amorphous In-Ga-Zn oxide (In:Ga:Zn = 3:1:1), O atom (bonded to 3 In and 1 Ga; 3.59 Å from the defect) at an O vacancy holding two H (charge +2; as one H on metal and a hydroxyl; the missing O was bonded to 4 In; nearest metals In at 2.1 Å, In at 2.5 Å, In at 2.6 Å, In at 3.1 Å and In at 3.7 Å)
functional: r²SCAN
remark: not checked against measurements; a learned potential made the glass; without the cell's charged background, about 0.2 eV higher per unit of positive charge; with the core hole its sign may differ
initial-state O 1s binding-energy shift (relative to its element's mean in the defect-free film): 0.21 eV
initial-state O 1s binding-energy shift (relative to the same atom without the defect): -0.03 eV

amorphous InGaZnO4, O atom (bonded to 1 In and 2 Ga; 2.67 Å from the defect) at an O vacancy holding one H (charge -1; as H on metal; the missing O was bonded to 2 In, 1 Ga and 1 Zn; nearest metals In at 1.8 Å, Zn at 1.9 Å, Ga at 2.3 Å, In at 2.6 Å and Zn at 3.0 Å)
functional: r²SCAN
remark: not checked against measurements; a learned potential made the glass; it may ionize in a larger cell; metals trap two of the electrons, and in HSE06 such forms are almost never as stable as charge +1; without the cell's charged background, about 0.2 eV higher per unit of positive charge; with the core hole its sign may differ
initial-state O 1s binding-energy shift (relative to its element's mean in the defect-free film): -0.68 eV
initial-state O 1s binding-energy shift (relative to the same atom without the defect): -0.12 eV

a-InGaZnO (In:Ga:Zn = 3:2:1), O atom (bonded to 2 In and 1 Ga; 2.79 Å from the defect) at an O vacancy holding one H (charge -1; as H on metal; the missing O was bonded to 2 In and 1 Ga; nearest metals Ga at 1.9 Å, In at 2.3 Å, In at 2.3 Å, In at 3.3 Å and In at 3.5 Å)
functional: r²SCAN
remark: not checked against measurements; a learned potential made the glass; it may ionize in a larger cell; metals trap two of the electrons, and in HSE06 such forms are almost never as stable as charge +1; without the cell's charged background, about 0.2 eV higher per unit of positive charge; with the core hole its sign may differ
initial-state O 1s binding-energy shift (relative to its element's mean in the defect-free film): -0.21 eV
initial-state O 1s binding-energy shift (relative to the same atom without the defect): 0.12 eV

a-InGaZnO (In:Ga:Zn = 1:4:1), O atom (bonded to 1 In and 2 Ga; 3.93 Å from the defect) at an O vacancy holding one H (charge -1; as H on metal; the missing O was bonded to 1 In and 2 Ga; nearest metals In at 1.8 Å, Ga at 1.8 Å, Ga at 2.4 Å, Ga at 3.2 Å and Ga at 3.3 Å)
functional: r²SCAN
remark: not checked against measurements; a learned potential made the glass; metals trap two of the electrons, and in HSE06 such forms are almost never as stable as charge +1; without the cell's charged background, about 0.2 eV higher per unit of positive charge; with the core hole its sign may differ
initial-state O 1s binding-energy shift (relative to its element's mean in the defect-free film): -0.32 eV
initial-state O 1s binding-energy shift (relative to the same atom without the defect): -0.13 eV

amorphous Ga2O3, O atom (bonded to 4 Ga; to 3 Ga without the defect; 3.25 Å from the defect) at interstitial H (charge -1; as a hydroxyl; nearest metals Ga at 2.4 Å, Ga at 2.5 Å, Ga at 2.7 Å, Ga at 3.3 Å and Ga at 3.3 Å)
functional: r²SCAN
remark: not checked against measurements; a learned potential made the glass; metals trap two of the electrons; includes a lasting rearrangement of the glass; without the cell's charged background, about 0.2 eV higher per unit of positive charge; with the core hole its sign may differ
initial-state O 1s binding-energy shift (relative to its element's mean in the defect-free film): -0.58 eV
initial-state O 1s binding-energy shift (relative to the same atom without the defect): -0.48 eV

a-InGaZnO (In:Ga:Zn = 2:1:2), O atom (bonded to 2 In and 1 Zn; to 3 In and 1 Zn without the defect; 2.54 Å from the defect) at an O vacancy holding one H (charge +1; as H on metal; the missing O was bonded to 1 In and 3 Zn; nearest metals Zn at 1.9 Å, Zn at 2.3 Å, Zn at 2.5 Å, In at 2.8 Å and Zn at 3.8 Å)
functional: r²SCAN
remark: not checked against measurements; a learned potential made the glass; without the cell's charged background, about 0.2 eV higher per unit of positive charge; with the core hole its sign may differ
initial-state O 1s binding-energy shift (relative to its element's mean in the defect-free film): 0.05 eV
initial-state O 1s binding-energy shift (relative to the same atom without the defect): -0.09 eV

amorphous gallium-zinc oxide (1:2 Ga:Zn), O atom (bonded to 2 Ga and 2 Zn; to 2 Ga and 1 Zn without the defect; 3.93 Å from the defect) at interstitial H (charge -1; as a hydroxyl; nearest metals Ga at 2.4 Å, Zn at 2.5 Å, Zn at 2.5 Å, Zn at 2.7 Å and Zn at 2.7 Å)
functional: r²SCAN
remark: not checked against measurements; a learned potential made the glass; metals trap two of the electrons, and in HSE06 such forms are almost never as stable as charge +1; includes a lasting rearrangement of the glass; without the cell's charged background, about 0.2 eV higher per unit of positive charge; with the core hole its sign may differ
initial-state O 1s binding-energy shift (relative to its element's mean in the defect-free film): 0.76 eV
initial-state O 1s binding-energy shift (relative to the same atom without the defect): 0.28 eV

amorphous indium-gallium oxide (1:5 In:Ga), O atom (bonded to 3 Ga; 3.46 Å from the defect) at an O vacancy (charge +2; the missing O was bonded to 3 Ga; nearest metals Ga at 1.7 Å, Ga at 2.1 Å, Ga at 2.2 Å, Ga at 2.5 Å and Ga at 3.3 Å)
functional: r²SCAN
remark: not checked against measurements; a learned potential made the glass; without the cell's charged background, about 0.2 eV higher per unit of positive charge; with the core hole its sign may differ
initial-state O 1s binding-energy shift (relative to its element's mean in the defect-free film): -0.03 eV
initial-state O 1s binding-energy shift (relative to the same atom without the defect): -0.05 eV

amorphous Ga-Zn oxide (Ga:Zn = 1:1), O atom (bonded to 2 Ga and 1 Zn; 3.55 Å from the defect) at interstitial H (charge -1; as a hydroxyl; nearest metals Ga at 2.4 Å, Ga at 2.6 Å, Zn at 2.7 Å, Ga at 2.8 Å and Ga at 2.8 Å)
functional: r²SCAN
remark: not checked against measurements; a learned potential made the glass; metals trap two of the electrons; without the cell's charged background, about 0.2 eV higher per unit of positive charge; with the core hole its sign may differ
initial-state O 1s binding-energy shift (relative to its element's mean in the defect-free film): 0.56 eV
initial-state O 1s binding-energy shift (relative to the same atom without the defect): 0.18 eV

amorphous gallium-zinc oxide (2:1 Ga:Zn), O atom (bonded to 2 Ga and 2 Zn; 3.58 Å from the defect) at an O vacancy holding one H (charge +1; as H on metal; the missing O was bonded to 3 Ga; nearest metals Ga at 1.8 Å, Ga at 1.9 Å, Ga at 2.9 Å, Ga at 3.5 Å and Zn at 3.5 Å)
functional: r²SCAN
remark: not checked against measurements; a learned potential made the glass; without the cell's charged background, about 0.2 eV higher per unit of positive charge; with the core hole its sign may differ
initial-state O 1s binding-energy shift (relative to its element's mean in the defect-free film): 0.35 eV
initial-state O 1s binding-energy shift (relative to the same atom without the defect): 0.07 eV

a-InGaZnO (In:Ga:Zn = 1:2:1), O atom (bonded to 3 Ga; 2.82 Å from the defect) at an O vacancy (charge 0; the missing O was bonded to 1 In and 3 Ga; nearest metals Ga at 1.4 Å, In at 2.0 Å, Ga at 2.3 Å, Ga at 2.6 Å and Ga at 3.5 Å)
functional: r²SCAN
remark: not checked against measurements; a learned potential made the glass; with the core hole its sign may differ
initial-state O 1s binding-energy shift (relative to its element's mean in the defect-free film): 0.52 eV
initial-state O 1s binding-energy shift (relative to the same atom without the defect): 0.20 eV

amorphous In-Ga oxide (In:Ga = 1:2), O atom (bonded to 3 Ga; 3.08 Å from the defect) at interstitial H (charge -1; as H on metal; nearest metals Ga at 1.7 Å, Ga at 1.9 Å, In at 3.3 Å, Ga at 3.4 Å and Ga at 3.4 Å)
functional: r²SCAN
remark: not checked against measurements; a learned potential made the glass; usually not the lowest form at this charge; without the cell's charged background, about 0.2 eV higher per unit of positive charge; with the core hole its sign may differ
initial-state O 1s binding-energy shift (relative to its element's mean in the defect-free film): 0.06 eV
initial-state O 1s binding-energy shift (relative to the same atom without the defect): 0.02 eV